DFT results

r2SCAN gives Sr3ScRhO6 (R-3c) a static dielectric constant ε0 of 13. r²SCAN and HSE06 predicts that RhRuF6 (R-3) has a static dielectric constant ε0 of 5. r²SCAN and r²SCAN+rVV10 predicts that Ba2MgAl2As4 (C2/m) has a static dielectric constant ε0 of 20. r²SCAN and r²SCAN+rVV10 gives ordered Mg0.5Zn0.5Te (R3m) a static dielectric constant ε0 of 9.